First-principles data

## FeB-type LaSi, neutral La vacancy defect (Vac_{La}), Si-rich case, periodic cell with 32 atoms
PBEsol results
formation energy: 1.59 eV

## LuScSbBi (R3m), neutral Li interstitial defect (Li_{i}), 28-atom host supercell, chemical potentials taken from the elemental phases
PBE results
remark: doubtful
formation energy: 0.18 eV

## LaAsTe (Pnma), neutral As vacancy defect (Vac_{As}), 24-atom host supercell, chemical potentials taken from the elemental phases
PBEsol results
formation energy: 1.67 eV

## YMo4N5 (P4/mmm), neutral N vacancy (4-fold site), 30-atom cell, from the pure elements
PET-OMat-S (machine-learned potential) results
formation energy: 1.66 eV

## V-Fe-Sn compound VFe2Sn (Fm-3m), neutral vanadium vacancy defect (Va_{V}), 32-atom host supercell, chemical potentials taken from the elemental phases
PBEsol results
remark: not the ground state
formation energy: 1.38 eV

## reidite (ZrSiO4) (I41/a), neutral O vacancy, 24-atom cell, from the pure elements
PBEsol results
formation energy: 5.76 eV

## niobium chromium boride (Nb2CrB2) (P4/mbm), neutral N interstitial defect (N_{i}), 30-atom host supercell, chemical potentials taken from the elemental phases
PET-OMat-S (machine-learned potential) results
formation energy: -0.78 eV

## Sr2HfSnO6 (I4/m), neutral Sr vacancy, 30-atom cell, from the pure elements
MACE-MPA-0+D3(BJ) (machine-learned potential) results
formation energy: 8.76 eV

## ordered TiGe0.5Si0.5O4 (C2), neutral O vacancy defect (Vac_{O}) (site 2 of 4), 24-atom host supercell, chemical potentials taken from the elemental phases
MACE-MPA-0 (machine-learned potential) results
formation energy: 5.68 eV

## WCrB8 (C2/m), neutral O interstitial, 30-atom cell, from the pure elements
PBEsol results
formation energy: 1.61 eV

## ordered In0.4Al0.6As (Cm), neutral As vacancy defect (Vac_{As}) (site 4 of 5), 30-atom host supercell, chemical potentials taken from the elemental phases
PBE results
remark: doubtful: it includes the strain energy of another functional's geometry
formation energy: 1.48 eV

## indium aluminum phosphide (InAl5P6) (P3m1), neutral P vacancy defect (Vac_{P}) (site 5 of 6), 48-atom host supercell, chemical potentials taken from the elemental phases
r2SCAN results
formation energy: 4.59 eV